Ag2CdSiSe2Te2(110) slab (Fmm2), 15.1 Å film by HSE06 hybrid DFT → calculated bandgap energy 1.8 eV
Rb2AgVSe4(100) slab (Fddd), 4.4 Å film by DFT (PBEsol) (remark: doubtful: the gap is so narrow that the bands may be crossed or inverted) → calculated bandgap energy 0.0 eV
Ru5Rh (P-6m2) by DFT (PBEsol) → calculated bandgap energy 0.0 eV
LaAuCuGa2 (P4/nmm) by optB88-vdW → calculated bandgap energy 0.0 eV
Zr2InN (R-3m) by HSE06 hybrid DFT → calculated bandgap energy 0.0 eV
WRu3Al2, (110) thin film, about 8 Å thick ({110} on the underlying cubic axes), with Ga for the outermost Al by HSE06 hybrid DFT → calculated bandgap energy 0.0 eV
FrInO2(110) slab (I-42d), 20.2 Å film by r2SCAN meta-GGA → calculated bandgap energy 1.8 eV
NiCuAl2(11-20) slab (R3m), 6.8 Å film by HSE06 hybrid DFT → calculated bandgap energy 0.0 eV
CsKPdH2(110) slab (I4mm), 6.0 Å film by HSEsol → calculated bandgap energy 2.0 eV
Pt4S3Se5 (Pm), isolated sheet, 2 layers by HSE12s → calculated bandgap energy 1.2 eV
LaRhIn2 (Cmcm), (001) surface, 7.9 Å film by DFT (PBEsol) → calculated bandgap energy 0.0 eV
HfTi2O, (100) thin film, about 9 Å thick (on the ordered crystal's own axes), with Ge for the outermost Ti by HSEsol+SOC → calculated bandgap energy 0.0 eV